At the rev-vdW-DF2//r²SCAN+rVV10 level, the reaction O-H* + HfCp2Me2 → O-Hf(C5H5)2Me* + CH4 (HfCp2Me2 = bis(cyclopentadienyl)dimethylhafnium) at a full inhibitor layer of bis(dimethylamino)dimethylsilane (bound by SiMe2(NMe2)2 + H* → SiC4H12N* + C2H7N; 1.7 per nm²) on OH-terminated amorphous HfO2 (6.7 OH nm⁻²) (in-plane cell area 1.19 nm²) (remark: not checked against measurements; one patch of a glass that a learned potential made) shows an ETS relative to the separated reactants of 1.63 eV, an activation barrier relative to the adsorbed state of 2.15 eV, a ΔETS, inhibited minus uninhibited surface, each at its best site of 1.90 eV, an E(adsorbed products) − E(separated reactants) of -0.29 eV and an E(separated products) − E(separated reactants) of -0.50 eV. According to RPBE//rev-vdW-DF2, the splitting of CH3NH* into CH3* and NH* on the tetragonal WSi2(112) surface with silicon as the outermost layer (remark: not checked against measurements) has an energy change of the surface reaction, each species adsorbed on its own of -0.61 eV. At the PBE0-D3(BJ)//ωB97X-D3(BJ) level, the gas-phase dissociative electron attachment e⁻ + TaCl(NMe2) → Ta(NMe2) + Cl⁻ (remark: not checked against measurements; a ground state's spin is unsure) shows a thermodynamic threshold (T = 0 K) of 1.54 eV. At the harmonic transition-state theory on rev-vdW-DF2 level, the reaction cyclo[C(CH2)CCCHCH]* → CH2C(C)CHCHC* on Sc/Si-terminated ScSi(010) (axes c < a < b) (remark: this method missed its lab check on barriers) shows a log10 k_fwd (s⁻¹) at 200 °C of 2.6, a log10 k_fwd (s⁻¹) at 300 °C of 4.5, a log10 k_fwd (s⁻¹) at 400 °C of 5.8 and a log10 kr (s⁻¹) for the reverse reaction at 300 °C of 8.8.